Simulation summary

Formula  Case  Functional  Remark  Result
O on B's site beside O on N's site in free-standing monolayer h-BN  -  HSE06  the same atoms are lower as another defect; such sites, shapes and spins missed their lab check  total spin magnetization for charge state +1 1 μ_B; total spin magnetization for charge state 0 0.0 μ_B; total spin magnetization for charge state -1 1 μ_B
interstitial C near the interface of SiO2 on 4H-SiC(11-20)  0.7 Å into the amorphous SiO2 from interface 2, bonded to 1 C + 1 O at charge +2, bonded to 1 O + 2 Si at charge -2  HSE06  one site in one model  integrated spin density in charge state +1 1 μ_B; nearest-neighbor distance of the C atom, to O, charge state +1 1.181 Å; IAO-based partial atomic charge on C at total charge +1 0.24 e; Hirshfeld spin on the main spin-bearing atom, O, q = +1 0.35 μ_B
one O2 molecule on free-standing graphene with a divacancy  at its physisorption site  HSE06-D3(BJ) on r2SCAN+rVV10 geometries  the molecule can also react with the sheet  M<sub>tot</sub> (spin) 2 μ_B
an Al vacancy near the interface of Al2O3 on Al0.25Ga0.75N(0001)  4.1 Å into the Al0.25Ga0.75N from interface 2, the N face, (000-1), of Al0.25Ga0.75N against Al2O3, at a site bonded to 4 N  HSE06  one site in one model; the defect moves or rebonds away from this site  integrated spin density in charge state +3 0.00 μ_B; minimum N–N distance across the vacancy (q = +3) 1.27 Å
V_O–2H complex near the a-HfO<sub>2</sub>/a-SiO<sub>2</sub> interface in model 2  within non-crystalline HfO<sub>2</sub>, 1.0 Å from interface no. 1  HSE06  one site in one model; the passivant doesn't stay bonded at the defect  integrated spin density in charge state +4 0.00 μ_B
an N vacancy with added F near the interface of Si3N4 on the polar faces of GaN  1.4 Å into the GaN from interface 1, the Ga face, (0001), of GaN against Si3N4  HSE06  one site in one model  integrated spin density in charge state 0 0.00 μ_B; nearest-neighbor distance of the F atom, to Ga, charge state 0 1.893 Å; IAO-based partial atomic charge on F at total charge 0 -0.46 e
interstitial O atom close to the interface of amorphous HfO<sub>2</sub> with single-layer WSe<sub>2</sub>  0.1 Å into the monolayer WSe2 from interface 1, bonded to 1 Hf + 1 Se at charge 0, bonded to 3 Hf at charge -2  HSE06+D3(BJ)  one site in one model  integrated spin density in charge state -1 1 μ_B; nearest-neighbor distance of the O atom, to Hf, charge state -1 1.932 Å; IAO-based partial atomic charge on O at total charge -1 -0.77 e; Hirshfeld spin on the main spin-bearing atom, O, q = -1 0.28 μ_B
Si vacancy near the interface of HfO<sub>2</sub>/SiO<sub>2</sub> on Si (110)  4.4 Å inside the Si from Si/SiO<sub>2</sub> interface 1 (top (110) face of Si), site with 4 bonds to Si  HSE06  one site in one model  integrated spin density in charge state +2 0.00 μ_B; minimum Si–Si distance across the vacancy (q = +2) 2.88 Å